Computed values

When the band of the antisymmetric deformation of CH3 bonded to three Ru (the higher in wavenumber of 2 such; one mode per cell) at the reacting site after the step AlMe3 → AlMe2* + Me* on Ru(0001), with a quarter layer of O in hcp hollows (2×2) (in-plane cell area of 1.0 nm²) is calculated with rev-vdW-DF2 (remark: not checked against measurements; the product may have lower forms), the infrared intensity (per cell, field normal to the surface) is 0.2 km/mol.
We ran DFT-PBEsol on the band of the C-C stretch of CH bonded to two C and Ru (mixed with the bend of CH bonded to two C and Ru; scissor of CH2 bonded to two C; the higher in wavenumber of 2 such; one mode per cell) at the reacting site after the step Ru(chd)(CO)3 → Ru(chd)(CO)2* + CO (chd = 1,3-cyclohexadiene) on hydroxylated α-cristobalite SiO2(101) (single silanols, 4.9 OH/nm²) (in-plane cell area of 1.6 nm²) (remark: not checked against measurements; the product may have lower forms) and found that its infrared intensity (per cell, field normal to the surface) is 0.0 km/mol.